CCHCHCHC* → CCHCHCC* + H* on Mo(110) by optB88-vdW//rev-vdW-DF2 (remark: the same calculation in rev-vdW-DF2 missed its lab check) → activation energy (Ea) relative to the adsorbed reactant state 0.69 eV
Al–Cl scission on Al/Ir-terminated IrAl(110) (*Al(N(CH3)2)Cl → *Al(N(CH3)2) + *Cl) by RPBE//rev-vdW-DF2 → activation energy (Ea) relative to the adsorbed reactant state 0.70 eV
Ta(CO)3(a) → Ta(CO)2(a) + CO(a) at the Al-terminated Al3Ta(110) surface by optB88-vdW//rev-vdW-DF2 (remark: the same calculation in rev-vdW-DF2 missed its lab check) → activation energy (Ea) relative to the adsorbed reactant state 1.52 eV
the reaction CHNH2* → CNH2* + H* on Hf/N-terminated HfN(100) by r2SCAN+rVV10//rev-vdW-DF2 (remark: the same calculation in rev-vdW-DF2 missed its lab check; the program warned about an electronic state) → activation energy (Ea) relative to the adsorbed reactant state 1.31 eV
CHNH2* → NH2* + CH* reaction on aluminum-terminated γ-TiAl(110) by rev-vdW-DF2 (remark: this method missed its lab check) → activation energy (Ea) relative to the adsorbed reactant state 0.50 eV
the reaction SiH3F* → SiH2F* + H* on Co/Si-terminated CoSi(100) by r2SCAN+rVV10//rev-vdW-DF2 (remark: the same calculation in rev-vdW-DF2 missed its lab check; it probably has a faster way to split; the slab's lower magnetic state isn't used) → activation energy (Ea) relative to the adsorbed reactant state 0.12 eV, Ea,app (from the gas-phase reactant) -1.25 eV
CH2N* → HCN* + H* on Rh(111) by r2SCAN+rVV10//rev-vdW-DF2 (remark: the same calculation in rev-vdW-DF2 missed its lab check; the slab's lower magnetic state isn't used) → activation energy (Ea) relative to the adsorbed reactant state 0.84 eV
BHOH* → BOH* + H* on Ru(0001) by optB88-vdW//rev-vdW-DF2 (remark: the same calculation in rev-vdW-DF2 missed its lab check; a bond is so stretched that an adsorbate may be little more than its pieces) → activation energy (Ea) relative to the adsorbed reactant state 0.00 eV
CHCC* → CH* + C2* on the Si-terminated C49-TiSi2(021) surface (a < c < b) by optB88-vdW//rev-vdW-DF2 (remark: the same calculation in rev-vdW-DF2 missed its lab check) → activation energy (Ea) relative to the adsorbed reactant state 1.51 eV
reaction Ir(Me-amd)(CO)2* → Ir(CO)2* + Me-amd* on Ir(111), Me-amd: N,N'-dimethylacetamidinate by rev-vdW-DF2 (remark: this method missed its lab check; DFT didn't follow the whole path) → activation energy (Ea) relative to the adsorbed reactant state 0.31 eV, Ea,app (from the gas-phase reactant) -3.08 eV
CH3NH* → CH2NH* + H* on Ni(111) by rev-vdW-DF2 (remark: this method missed its lab check) → activation energy (Ea) relative to the adsorbed reactant state 0.69 eV
surface reaction AlH3_ads → AlH2_ads + H_ads on NiAl(110), Al/Ni termination by r2SCAN+rVV10//rev-vdW-DF2 (remark: the same calculation in rev-vdW-DF2 missed its lab check; the top lies below the separated reactants or products) → activation energy (Ea) relative to the adsorbed reactant state -0.03 eV, Ea,app (from the gas-phase reactant) -2.55 eV
Mo(NH2)I3(ad) → Mo(NH)I3(ad) + H(ad) on β-Mo2N(001) (Mo/N-terminated) by optB88-vdW//rev-vdW-DF2 (remark: the same calculation in rev-vdW-DF2 missed its lab check; the program warned about an electronic state; close to its periodic image, so may depend on the cell's size) → activation energy (Ea) relative to the adsorbed reactant state 1.50 eV
surface step CH2CHCHC(ads) → CHCHCHC(ads) + H(ads) on CsCl-structured RuSi(110) with mixed Ru/Si termination by optB88-vdW//rev-vdW-DF2 (remark: the same calculation in rev-vdW-DF2 missed its lab check) → activation energy (Ea) relative to the adsorbed reactant state 1.01 eV
splitting of chemisorbed CH3CHCH into adsorbed CH3CCH and a hydrogen adatom on Si-terminated MoSi2(112) with the tetragonal structure by rev-vdW-DF2 (remark: this method missed its lab check; the surface itself rearranges; the saddle is mainly another motion than the bond's breaking) → activation energy (Ea) relative to the adsorbed reactant state 1.40 eV
SiBr2CH3* → SiBrCH3* + Br* on the Si-terminated Mo3Si(110) surface by RPBE//rev-vdW-DF2 → activation energy (Ea) relative to the adsorbed reactant state 0.23 eV
SiHCH3* -> SiCH3* + H* on δ-Ni2Si(100) with Ni termination, in the b < a < c setting by r2SCAN+rVV10//rev-vdW-DF2 (remark: the same calculation in rev-vdW-DF2 missed its lab check) → activation energy (Ea) relative to the adsorbed reactant state 0.33 eV
surface reaction AlH2F_ads → AlH2_ads + F_ads on CoAl(110), Al/Co termination by optB88-vdW//rev-vdW-DF2 (remark: the same calculation in rev-vdW-DF2 missed its lab check) → activation energy (Ea) relative to the adsorbed reactant state 1.27 eV, Ea,app (from the gas-phase reactant) -1.98 eV
the reaction SiHCH2CHCH2* → CH2CHCH2* + SiH* on Si-terminated MnP-type RhSi(011) (axes b < a < c) by optB88-vdW//rev-vdW-DF2 (remark: the same calculation in rev-vdW-DF2 missed its lab check) → activation energy (Ea) relative to the adsorbed reactant state 0.46 eV
reaction (Cp)* → CHCHCHCHCH* on Al/Rh-terminated RhAl(110) by rev-vdW-DF2 (remark: this method missed its lab check) → activation energy (Ea) relative to the adsorbed reactant state 1.66 eV
surface reaction CH3C(CH2)NH2_ads → CH3C(CH2)NH_ads + H_ads on NiSi(111), Ni/Si termination by optB88-vdW//rev-vdW-DF2 (remark: the same calculation in rev-vdW-DF2 missed its lab check) → activation energy (Ea) relative to the adsorbed reactant state 1.28 eV, Ea,app (from the gas-phase reactant) -0.99 eV
WO2Cl2* → WOCl2* + O* on W(110) by optB88-vdW//rev-vdW-DF2 (remark: the same calculation in rev-vdW-DF2 missed its lab check; a pose with a barely broken bond is lower; the saddle has no imaginary mode on a rigid slab; it probably has a faster way to split; further bonds break past the saddle) → activation energy (Ea) relative to the adsorbed reactant state 0.29 eV
the reaction NbF* → Nb* + F* on Si-terminated NbSi2(10-12) by r2SCAN+rVV10//rev-vdW-DF2 (remark: the same calculation in rev-vdW-DF2 missed its lab check; the saddle has no imaginary mode on a rigid slab; an earlier saddle may be higher) → activation energy (Ea) relative to the adsorbed reactant state 0.85 eV
SiCl2F2* → SiClF2* + Cl* on the Si-terminated CoSi2(111) surface by rev-vdW-DF2 (remark: this method missed its lab check) → activation energy (Ea) relative to the adsorbed reactant state 1.05 eV, Ea,app (from the gas-phase reactant) 0.73 eV